When hexagonal AuSn(0001) grown on cubic BeS(110) is calculated with r²SCAN+rVV10 (remark: this method failed a lab check: work of separation), the ideal work of separation (W_sep) is 0.102 J/m2.
We ran r²SCAN+rVV10 with HSE06 band edges on the cubic AlP(110)/monoclinic YNbO4(010) interface and found that its ΔEv (AlP relative to YNbO4) is 3.45 eV and its ΔEc (AlP relative to YNbO4) is 0.535 eV.